Calculated properties

Formula & Case & Method & Remark & V_O filling energy per ½Cl$_{2}$ (charge 0 vacant, +1 occupied, ε$_{F}$ at the CBM, negative if energy is released) [eV] & V_O filling energy per ½Cl$_{2}$ (charge +2 vacant, +1 occupied, ε$_{F}$ at the CBM, negative if energy is released) [eV] \\
\hline
Cl on O's site in amorphous InGaZnO4 of low density (5.24 g/cm³) & at an O site originally bonded to Ga at 1.81 Å, Ga at 1.86 Å, Zn at 2.00 Å & DFT (r2SCAN) & a learned potential made the glass; not checked against measurements; one site in one model & -2.21 & -3.00 \\